First-principles data

- MgAgZn2Se4 in I-42m, Hg substituting for Zn, 1 in 8: optB88-vdW D(E) averaged from about 0.4 eV below to about 0.4 eV above EF 0.522 states/eV per atom
- rhombohedral Ca2Pd3Au in R-3m, neutral interstitial C, 24 atoms per supercell: HSE D(E) averaged from about 0.4 eV below to about 0.4 eV above EF 0.286 states/eV per atom
- orthorhombic Zr3GaSe in Cmcm: optPBE-vdW D(E) averaged from about 0.4 eV below to about 0.4 eV above EF 0.670 states/eV per atom
- FeCo2Ga in Fm-3m, Cu substituting for Fe, 1 in 8: GGA-PBEsol D(E) averaged from about 0.4 eV below to about 0.4 eV above EF 0.569 states/eV per atom, spin polarization near the Fermi level -14.07 %, cell spin magnetic moment 35.23 μ_B, largest local spin magnetic moment μ_spin 2.757 μ_B
- trigonal Y3SeS2 in P-3m1, neutral Y monovacancy (next to 6 S), 24 atoms per supercell: r2SCAN+SOC D(E) averaged from about 0.4 eV below to about 0.4 eV above EF 0.399 states/eV per atom
- MgNi4Zn in F-43m, In substituting for Zn, 1 in 4: SCAN D(E) averaged from about 0.4 eV below to about 0.4 eV above EF 0.936 states/eV per atom
- Ba2MgGa4Al3 in P-4m2, neutral Ba vacancy, 30-atom cell: HSE12s D(E) averaged from about 0.4 eV below to about 0.4 eV above EF 0.319 states/eV per atom
- orthorhombic MoRu4Ni3 in Pmm2: GGA-PBEsol D(E) averaged from about 0.4 eV below to about 0.4 eV above EF 1.174 states/eV per atom, GH 114.9 GPa, modulus of elasticity (Hill average) 304.1 GPa, isotropic Poisson ratio (VRH) 0.324, aggregate compressional wave velocity VP 6.278 km s⁻¹, isotropic aggregate VS 3.206 km s⁻¹
- stannite Cu2FeSnS4, Cd-for-Cu substitution, sublattice concentration 1/8: GGA-PBEsol (remark: not the ground state; doubtful: the moment doesn't fit the electron count, so bands are partly filled on this k-mesh) D(E) averaged from about 0.4 eV below to about 0.4 eV above EF 0.402 states/eV per atom, spin polarization near the Fermi level -49.36 %, cell spin magnetic moment 14.51 μ_B, largest local spin magnetic moment μ_spin 2.881 μ_B
- tetragonal Ti2Ni in I4/mcm, neutral Ni-on-Ti antisite, 24 atoms per supercell: r²SCAN D(E) averaged from about 0.4 eV below to about 0.4 eV above EF 1.268 states/eV per atom
- tetragonal Fe2AlGe in P4/mmm, neutral Al-on-Ge antisite, 32 atoms per supercell: r²SCAN (remark: doubtful: the cells may be in different spin or electronic states, so their differences needn't come from the stated change) D(E) averaged from about 0.4 eV below to about 0.4 eV above EF 0.506 states/eV per atom, spin polarization near the Fermi level -37.81 %, cell spin magnetic moment 4.943 μ_B, largest local spin magnetic moment μ_spin 1.163 μ_B
- monoclinic SnGe8C in Cm, In-for-Ge substitution (site 4 of 8), sublattice concentration 1/24: optPBE-vdW D(E) averaged from about 0.4 eV below to about 0.4 eV above EF 0.156 states/eV per atom